DFT results

[LAK on r²SCAN geometries] a-In-Ga-O (cation ratio In:Ga = 1:1), O atom (neighbours Ga at 1.99 Å (which has 4 O), In at 2.06 Å (5 O), In at 2.18 Å (6 O), In at 2.22 Å (7 O); 2.48 Å from the defect) at interstitial H (charge -1; as H on metal; nearest metals Ga at 1.7 Å, In at 2.0 Å, In at 2.7 Å, Ga at 3.0 Å and In at 3.6 Å) (remark: such values missed their lab check; a learned potential made the glass; usually not the lowest form at this charge): quadrupole coupling C_Q of ¹⁷O = -2.30 MHz, field-gradient asymmetry η = 0.79
[DFT-r2SCAN] In₂O₃ (amorphous), O atom (bonded to 3 In at 2.06 to 2.15 Å), quenched structure 1, no defects (remark: such values missed their lab check; a learned potential made the glass): quadrupole coupling C_Q of ¹⁷O = 5.19 MHz, field-gradient asymmetry η = 0.66
[DFT-r2SCAN] amorphous InGaZnO4 (cooled at 3 K/ps), O atom (bonded to 2 Ga and 2 Zn; 3.24 Å from the defect) at interstitial H (charge -1; as a hydroxyl; nearest metals Ga at 2.6 Å, Ga at 2.6 Å, Zn at 3.1 Å, Zn at 3.1 Å and Zn at 3.2 Å) (remark: such values missed their lab check; a learned potential made the glass; metals trap two of the electrons, and in HSE06 such forms are almost never as stable as charge +1; includes a lasting rearrangement of the glass): quadrupole coupling C_Q of ¹⁷O = -3.19 MHz, field-gradient asymmetry η = 0.15
[LAK on r²SCAN geometries] amorphous InGaZnO_x (In/Ga/Zn molar ratio 1/3/6), O atom (bonded to 1 In and 3 Zn; 3.40 Å from the defect) at interstitial H (charge -1; as a hydroxyl; nearest metals Zn at 2.5 Å, Zn at 2.6 Å, In at 2.7 Å, Ga at 3.0 Å and Zn at 3.0 Å) (remark: such values missed their lab check; a learned potential made the glass; it may ionize in a larger cell; metals trap two of the electrons, and in HSE06 such forms are almost never as stable as charge +1; includes a lasting rearrangement of the glass): quadrupole coupling C_Q of ¹⁷O = -2.49 MHz